First-principles data

Compound  Symmetry  Case  Theory  Remark  Relative energy E$_{rel}$ (reference: R3m ordering) [meV atom⁻¹]
B$_2$NP  #160  Pm-ordered, unlike-pair fraction 50%  DFT (PBE)  -  0.000
Zn2SSe  P-4m2  -  DFT (PBE)  -  -2.748
Y$_3$Sc$_4$N$_7$  #166  R$\bar{3}$m-ordered, unlike-pair fraction 43%  DFT (PBE)  doubtful: it includes the strain energy of another functional's geometry  -1.334
Ga2PSb  F-43m  -  DFT (PBEsol)  -  0.299
In$_2$PAs  #46  -  DFT (PBEsol)  -  -0.643
Bi$_3$Sb$_5$  #8  Cm-ordered, unlike-pair fraction 58%  DFT (PBE)  -  4.545
GaAlAs2  Ima2  -  PET-MAD-S 1.6 (machine-learned potential)  -  0.298
InGaN$_2$  #216  -  PET-MAD-S 1.6 (machine-learned potential)  -  -0.473
Al$_2$CO (aluminum monoxycarbide)  #216  -  PBE+D3(BJ)  -  7.749
LiGaSe2  R3m  Pm order with 50% unlike pairs  PBEsol+D3(BJ)  doubtful: it includes the strain energy of another functional's geometry  0.086
Li$_2$GaAlGe$_2$  #46  -  DFT (r2SCAN)  doubtful: it includes the strain energy of another functional's geometry  0.076